formula; symmetry; case; theory; remark; result
MoWS3Se; -; free-standing 2D crystal; HSE; doubtful; ionization potential (IP) 6.3 eV
MnCo2Pd9; P4/mmm; on the lattice of MnCo2Ni9; HSE03; -; net magnetization 1.0 μB per atom
CoGe2; C2/m; +2% biaxial strain in the (001) plane; SevenNet-0 (machine-learned potential); -; average volume per atom 15 Å³ per atom
Al3Se2S; Immm; -; PET-MAD-S 1.6 (machine-learned potential); -; "Voigt–Reuss–Hill shear modulus 36.38 GPa; VRH Young's modulus 92.22 GPa; isotropic Poisson ratio (VRH) 0.267; longitudinal sound speed in the polycrystalline material 5.349 km/s; v_t (polycrystal) 3.014 km/s; Debye characteristic temperature from elastic data 375.9 K"
NaYAg2Cl6; R3; at 6 GPa; r²SCAN; -; CBM effective mass 0.46 m_e
SnSc3; Pm-3m; -; HSEsol; -; average volume per atom 22 Å³ per atom
ZnAsP; R3m; -; GGA-PBEsol; -; E_f 0.1 eV atom⁻¹
Cu2AgScF8; I-4; (001) biaxial strain, ε = +2.4%; PBE0; -; net magnetization 0.2 μB per atom
TaW2; Fd-3m; -; GGA-PBEsol; -; E_f 0.1 eV atom⁻¹
Ta2TiGe2; P4/mbm; shear strain of +2.25% between the [001] and [100] directions; rMS-RPBEl; -; calculated bandgap energy 0.0 eV
TaZrHfTiSe8; Cm; at a pressure of 4 GPa; r²SCAN+rVV10; -; density of states within about 0.4 eV of the Fermi energy 0.318 states/eV per atom
rock-salt GaTe; -; uniaxial strain ε = +0.75% along [001]; MACE-MPA-0 (machine-learned potential); -; "strain-induced change in total energy 0.324 meV per atom; longitudinal stress in uniaxial tension (+) or compression (−) 0.524 GPa"
GaSc3Ca2B4O14; R3; -; GGA-PBEsol; -; average volume per atom 15 Å³ per atom
ordered Ti3Te0.5S0.5; Amm2; Amm2 configuration, 0% heteroatomic pairs; r²SCAN; -; calculated bandgap energy 0.0 eV
Ge6SnSi3C6; Pm; +2% biaxial (001) strain at constant perpendicular cell length; r²SCAN; -; "m_h* (harmonic average over directions) 0.400 m_e; mean in-plane stress (negative in compression) 6.988 GPa"
Ga3Lu; I4/mmm; -; HSE; -; density of states within about 0.4 eV of the Fermi energy 0.388 states/eV per atom
C4H6N4O3S2; P-1; at a pressure of 2 GPa; HSE06+BSE; -; "E_B of the lowest-lying direct exciton 1.643 eV; energy of the first bright exciton 3.533 eV; n at 589 nm including e–h interaction 1.935"
Mo2ZrSe4Te2; P3m1; -; SevenNet-l3i5 (machine-learned potential); doubtful: it includes the strain energy of another functional's geometry; E_f -0.6 eV atom⁻¹
Mn2BaAs2; I4/mmm; -; GGA-PBEsol; -; net magnetization 0.0 μB per atom
CdZn7O8; P3m1; -; HSE; -; calculated minimum direct band gap 1.738 eV
In5GaSb6; P3m1; at 8 GPa; GGA-PBEsol; -; calculated bandgap energy 0.0 eV
Ti8MnWCo2; C2/m; +4.5% shear strain between [100] and [010]; BEEF-vdW; -; density of states within about 0.4 eV of the Fermi energy 1.349 states/eV per atom
C4H15B11Br6Si; P-1; -; HSE06+D3; -; CBM effective mass 0.99 m_e
Ga4B2As5Sb; P3m1; -; BEEF-vdW; -; average volume per atom 22 Å³ per atom
BiCsSSe; R3m; (0001) biaxial strain, ε = +1.6%; GGA-PBEsol; -; calculated minimum direct band gap 1.418 eV
Al3Ru; P63/mmc; -; GGA-PBEsol; -; average volume per atom 15 Å³ per atom
ZnIn2N; Cmcm; -; GGA-PBEsol; -; average volume per atom 17 Å³ per atom
InHfMg2; P4/mmm; -; MACE-MPA-0 (machine-learned potential); -; softest optical mode frequency at q = 0 (negative if unstable) 107.8 cm^-1
Fe2CuAuO4; P-6m2; (0001) biaxial strain, ε = -2.4%; PBEsol+SOC; -; "density of states within about 0.2 eV of the Fermi energy 1.042 states/eV per atom; largest atomic spin magnetic moment 3.268 μ_B; maximum magnitude of the site-projected orbital moment 0.049 μ_B"
Ga5InTe3Se3; Cm; at a pressure of 1 GPa; HSE06+D3(BJ); -; calculated minimum direct band gap 1.587 eV
KTlCdSiS4; I222; -; HSE; -; calculated bandgap energy 3.8 eV
CuNb4Te8; F-43m; constrained to the V4CuTe8 lattice; HSE; -; calculated bandgap energy 0.0 eV